Calculated properties

crystal	space group	functional	result
Heusler Ni2HfAl	Fm-3m	DFT-r2SCAN	density ρ 9.72 g/cc; E_coh per atom 5.45 eV atom⁻¹; N(EF) 0.67 per eV per atom
manganese cobalt silicide Mn5Co7Si4	P-43m	DFT-PBE	calculated E_gap 0.00 eV
lanthanum iodide La2I3	C2/m	DFT-HSE06	calculated Eg^dir 0.77 eV
Ba2CoTaSe6	Pnnm	r2SCAN+rVV10	density ρ 6.59 g/cc; E_hull (compound itself excluded from the hull) 10 meV/atom; E_coh per atom 4.76 eV atom⁻¹